{"compound": "Tb2ZnS4", "space_group": "Pnma", "system": "(101) surface", "method": "DFT (r2SCAN)", "remark": "4f levels left out", "VBM depth below vacuum [eV]": 5.85}
{"compound": "(100)-oriented KSr2Si2PN6 surface", "space_group": "P2_1/c, monoclinic", "method": "DFT (r2SCAN)", "VBM depth below vacuum [eV]": 2.37}
{"compound": "(110)-oriented NaBTeO5 surface", "space_group": "C2/c, monoclinic", "method": "DFT (r2SCAN)", "VBM depth below vacuum [eV]": 6.35}
{"compound": "GaCrO3", "space_group": "R3c", "system": "(11-20) surface", "method": "DFT (r2SCAN)", "VBM depth below vacuum [eV]": 5.64}
{"compound": "Ga4Al5Sb9", "space_group": "I-4m2", "system": "(332) surface", "method": "r²SCAN+rVV10", "VBM depth below vacuum [eV]": 4.93}
{"compound": "(0001)-oriented Bi2TeS2 surface", "space_group": "R-3m, rhombohedral", "method": "r²SCAN+rVV10", "VBM depth below vacuum [eV]": 6.37}
{"compound": "(010)-oriented ordered Sc0.25Al0.75N surface", "space_group": "Cm, monoclinic", "method": "DFT (r2SCAN)", "VBM depth below vacuum [eV]": 5.01}
{"compound": "(103)-oriented T′-La2CuO4 surface", "method": "r²SCAN+U+rVV10", "VBM depth below vacuum [eV]": 5.50}
{"compound": "(100)-oriented CoAlO3 surface", "space_group": "Pna2_1, orthorhombic", "system": "non-spin-polarized", "method": "DFT (r2SCAN)", "VBM depth below vacuum [eV]": 6.98}
{"compound": "(10-1)-oriented Cs2KHgInTeS3 surface", "space_group": "P2_1/c, monoclinic", "method": "DFT (r2SCAN)", "VBM depth below vacuum [eV]": 4.49}
{"compound": "(0001)-oriented Zr2GeAsS4 surface", "space_group": "P-3m1, trigonal", "method": "DFT (r2SCAN)", "VBM depth below vacuum [eV]": 5.60}
{"compound": "KLa2InO5", "space_group": "I4/mcm", "system": "(111) surface", "method": "DFT (r2SCAN)", "VBM depth below vacuum [eV]": 3.98}
{"compound": "(0001)-oriented Li3Sb(OH)6Cl2 surface", "space_group": "R-3m, rhombohedral", "method": "r²SCAN+rVV10", "VBM depth below vacuum [eV]": 6.07}
{"compound": "Co4Sc3Cr2V3O16", "space_group": "P21", "system": "(001) surface", "method": "DFT (r2SCAN)", "VBM depth below vacuum [eV]": 3.84}
{"compound": "Cd4Te3S", "space_group": "R3m", "system": "(11-20) surface", "method": "r²SCAN+rVV10", "VBM depth below vacuum [eV]": 5.62}
{"compound": "(001)-oriented C3S2 surface", "space_group": "Cmce, orthorhombic", "method": "r²SCAN+rVV10", "VBM depth below vacuum [eV]": 6.05}